Calculated properties

| Compound | Space group | System | Theory | Result |
|---|---|---|---|---|
| V5FeC2 | Pmn21 | - | r²SCAN+rVV10 | density of states within about 0.4 eV of the Fermi energy 0.874 states/eV per atom; mixing enthalpy with respect to Pnma V₃C and Pnma Fe₃C 40.92 meV per atom |
| InGaAsSb | P4mm | Se substituting for As, 1 in 8 | r²SCAN | density of states within about 0.4 eV of the Fermi energy 0.341 states/eV per atom |
| Y₂Ni₁₂P₇ | No. 174 | - | HSE | density of states within about 0.4 eV of the Fermi energy 0.346 states/eV per atom |
| WRu₅Si₄ | No. 123 | Pd dopant on a Ru site (8-fold site), 10% Pd | r²SCAN | density of states within about 0.4 eV of the Fermi energy 0.328 states/eV per atom |
| YIr₂ | No. 194 | Ta dopant on an Y site, 8.33% Ta | DFT-LDA | density of states within about 0.4 eV of the Fermi energy 0.677 states/eV per atom |
| CaMg₂Rh | No. 62 | Al dopant on a Mg site, 1 in 16 | HSE03 | density of states within about 0.4 eV of the Fermi energy 0.426 states/eV per atom |
| BaRh₆Ge₄ | No. 187 | neutral Ge self-interstitial, 33-atom cell | GGA-PBEsol | density of states within about 0.4 eV of the Fermi energy 0.403 states/eV per atom |
| ordered TiW₀.₅Mo₀.₅Te₄ | No. 187 | - | rVV10 | density of states within about 0.4 eV of the Fermi energy 0.429 states/eV per atom |
| Y5SiSe4 | I4/m | neutral Se interstitial, 30-atom cell | MS-B86bl | density of states within about 0.4 eV of the Fermi energy 0.347 states/eV per atom |
| HfPd6Ag | P4/mmm | Au substituting for Ag, 1 in 4 | r²SCAN | density of states within about 0.4 eV of the Fermi energy 0.735 states/eV per atom |
| Ni₂B | No. 140 | Fe dopant on a Ni site, 1 in 16 | DFT-LDA | density of states within about 0.4 eV of the Fermi energy 0.685 states/eV per atom; electron spin polarization in an energy window around EF -8.75 %; total magnetization of the cell 2.18 μB; largest on-site spin moment 1.618 μB |
| RuO2 | Pa-3 | Ni substituting for Ru, 1 in 16 | GGA-PBEsol | density of states within about 0.4 eV of the Fermi energy 0.514 states/eV per atom |